Simulation summary

[HSE06-D3(BJ)] β-Si3N4(0001) with surface densities of 6.0 nm⁻² for NH2 and 6.0 nm⁻² for NH, band of the N-H stretch of weakly hydrogen-bonded NH bonded to two Si (one mode per cell) at the reacting site before the step N-H* + SiMe3Cl → N-SiMe2Cl* + CH4, computational cell 1.5 nm² in area: bond length averaged over the stretching bonds = 1.018 Å
[ωB97M-V//r²SCAN+rVV10] octafluorocyclobutane adsorbed on dried amorphous SiO2, with strained, exposed Si and 1.4 free OH per nm², adsorbed without dissociation, 0.69/nm² (remark: the same calculation in r2SCAN+rVV10 missed its lab check; one small patch, and a learned potential made the glass; the surface is metastable, as it has a lower form): electronic adsorption energy ΔE_ads, exothermic negative = -0.53 eV
[ωB97M-V//r²SCAN+rVV10] AlMe2Cl adsorbed on bare β-Ga2O3(010), adsorbed without dissociation, 0.73/nm² (remark: not checked against measurements; counts from the monomer, though the vapour can be largely dimers; the surface is metastable, as it has a lower form; at best metastable, as a reacted form is lower in r2SCAN+rVV10): electronic adsorption energy ΔE_ads, exothermic negative = -3.12 eV
[transition-state theory on HSE06-D3(BJ)//r²SCAN+rVV10 with a CCSD(T) cluster correction] hydrogen-terminated silicon (111) with one Si-H bond per top-layer atom, etch step (*Si)SiHCl2 + HCl(g) → *SiH + SiHCl3(g) (HCl breaking the last Si-Si back bond), simulation box with 1.15 nm² in-plane area (remark: r2SCAN+rVV10 missed its lab check on barriers): log10(r/s⁻¹) for barrier crossing per vacant site from the gas at 1 Torr and 25 °C = -25.3, log10(r/s⁻¹) for barrier crossing per vacant site from the gas at 1 Torr and 250 °C = -13.4, log10(r/s⁻¹) for barrier crossing per vacant site from the gas at 1 Torr and 600 °C = -6.9, log10 of the rate constant in s⁻¹ for reaction from the adsorbed state at 25 °C = -19.4, log10 of the rate constant in s⁻¹ for reaction from the adsorbed state at 250 °C = -6.3